Calculated properties

crystal  symmetry  case  theory  remark  result
wurtzite GaN  P63mc  Si on N's site, neutral, 1 unpaired electron, 1e20 defects/cm³, averaged over directions  r2SCAN + T-matrix and Boltzmann transport  this method missed its lab check; leaves out scattering by the defect's spin or reorientation; the change in the bonds probably reaches beyond the atoms calculated  phonon thermal conductivity at 300 K with the defect's mass mismatch but unchanged force constants 234 W m⁻¹ K⁻¹; LTC at 300 K with the defect modelled solely by changes in interatomic force constants 78.3 W m⁻¹ K⁻¹
monoclinic Ga$_{2}$O$_{3}$  -  Mo atom occupying a Ga lattice site, tetrahedral Ga site, charge +1, 2 unpaired electrons, no free-carrier scattering, 1e20 defects/cm³, axes b < c < a  r2SCAN + T-matrix and Boltzmann transport  this method missed its lab check on dopants that give free carriers; the defect's scattering is probably a little low; leaves out scattering by the defect's spin or reorientation  κ$_{L}$ along a at 300 K 9.80 W m⁻¹ K⁻¹; lattice thermal conductivity along the b axis at 300 K 16.0 W m⁻¹ K⁻¹; κ$_{ph}$ (⊥ ab, T = 300 K) 13.5 W m⁻¹ K⁻¹
3C-SiC  -  Cr atom occupying a C lattice site, charge +2, 2 unpaired electrons, Cr relaxed off the site, like an interstitial beside a vacancy, no free-carrier scattering  r2SCAN + T-matrix and Boltzmann transport  this method missed its lab check on dopants that give free carriers; the defect's scattering is probably a little low; leaves out scattering by the defect's spin or reorientation; may not be converged in the phonon mesh; rough, as it's largely extrapolated to long waves; rough, as a distortion around the defect is nearly unstable; the force constants are rough  phononic thermal conductivity at 300 K with 1 × 10²¹ defects per cubic centimetre 46.5 W m⁻¹ K⁻¹
zinc-blende ZnSe  -  Si atom occupying a Zn lattice site, charge +2, no free-carrier scattering  HSE06 (partly with r2SCAN force constants) + T-matrix and Boltzmann transport  the same calculation in r2SCAN missed its lab check on dopants that give free carriers; the defect's scattering is probably a little low  lattice thermal conductivity at 300 K for a defect concentration of 1 × 10¹⁷ cm⁻³ 17.5 W m⁻¹ K⁻¹; κ$_{lat}$(300 K) at a defect concentration of 1×10¹⁸ cm⁻³ 17.4 W m⁻¹ K⁻¹; lattice thermal conductivity (LTC) with 1 × 10^19 defects/cm^3 at T = 300 K 16.7 W m⁻¹ K⁻¹; 300 K lattice thermal conductivity at a defect density of 1E20 cm-3 12.7 W m⁻¹ K⁻¹; phononic thermal conductivity at 300 K with 1 × 10²¹ defects per cubic centimetre 6.67 W m⁻¹ K⁻¹
wurtzite ZnO  -  Br atom occupying an O lattice site, charge +1, no free-carrier scattering, 1e20 defects/cm³  r2SCAN + T-matrix and Boltzmann transport  this method missed its lab check on dopants that give free carriers; the defect's scattering is probably a little low  phonon thermal conductivity normal to the c-axis at 300 K 28.8 W m⁻¹ K⁻¹; phonon thermal conductivity parallel to the c-axis at T = 300 K 32.7 W m⁻¹ K⁻¹
wurtzite AlN  P6$_{3}$mc  Fe atom occupying an Al lattice site, charge +2, 3 unpaired electrons, no free-carrier scattering, 1e20 defects/cm³  r2SCAN + T-matrix and Boltzmann transport  this method missed its lab check on dopants that give free carriers; the defect's scattering is probably a little low; leaves out scattering by the defect's spin or reorientation; rough, as its electronic state depends on the k-points; the force constants are rough  phonon thermal conductivity normal to the c-axis at 300 K 118 W m⁻¹ K⁻¹; phonon thermal conductivity parallel to the c-axis at T = 300 K 126 W m⁻¹ K⁻¹
zinc-blende GeSi  F$\bar{4}$3m  C interstitial defect, ordered model, charge +1, 1 unpaired electron, no free-carrier scattering, 1e20 defects/cm³  r2SCAN + T-matrix and Boltzmann transport  this method missed its lab check on dopants that give free carriers; leaves out scattering by the defect's spin or reorientation; the real, disordered material conducts heat much less well  phonon thermal conductivity k$_{ph}$ at 300 K for a Casimir length of 20 nm 7.77 W m⁻¹ K⁻¹; phonon thermal conductivity k$_{ph}$ at 300 K for a Casimir length of 100 nm 15.5 W m⁻¹ K⁻¹; phonon thermal conductivity k$_{ph}$ at 300 K for a Casimir length of 1000 nm 26.1 W m⁻¹ K⁻¹